Simulation summary

Task: estimate the GGA-PBEsol result for the (010) surface of Nb$_2$WMo$_3$ [Cmm2, #35] (9.0 Å film).
Answer: ⟨d$_{NN}$⟩ 2.688 Å, vertical distance between the film's topmost and bottommost nuclei 6.870 Å and minimum nearest-neighbour distance 2.640 Å

Q: What does GGA-PBEsol give for the (111) surface of Ru$_2$P [Fm-3m, #225] (12.7 Å film)?
A: The D(E) averaged from about 0.2 eV below to about 0.2 eV above E$_F$ is 1.274 states/eV per atom.

Q: What does GGA-PBE give for neutral Ta on the Al site (TaAl) (next to 8 Al, 3 Nb and 1 Ta) in TaNbAl$_6$ [C2/m, #12] (24-atom cell)?
A: The D(E) averaged from about 0.4 eV below to about 0.4 eV above E$_F$ is 0.310 states/eV per atom.

Q: What does GGA-PBE give for the (110) surface of chalcopyrite MgSiN$_2$ (6.5 Å film)?
A: The surface energy σ is 2.0 J/m².

Q: What does HSE06@PBE give for the (001) surface of Cd$_2$P$_3$Cl [C2/c, #15] (11.3 Å film)?
A: The E$_{vac}$ − E$_{CBM}$ is 5.0 eV.

Task: estimate the GGA-PBEsol result for the (11-20) surface of Be2BiI [P3m1] (6.2 Å film) (remark: doubtful: the cells may differ in a second way, such as a distortion that only some of them made, so their differences needn't come from the stated change).
Answer: surface energy σ -0.1 J/m²

Task: estimate the PBE0@PBE result for the (010) surface of Al2GaP2As [Imm2] (7.9 Å film) (remark: doubtful: the step to a band edge, which was taken from another method's bands, may not hold here).
Answer: calculated energy band gap 2.6 eV

Task: estimate the PBE+D3(BJ) result for a two-dimensional crystal of Ti$_4$N$_4$Cl$_3$Br [Fmm2, #42] (1 layer) (remark: doubtful).
Answer: ionization energy 6.5 eV